Computed values

1. PtNiGeSi in Pmm2: DFT (LDA) atomic volume 13 Å3/atom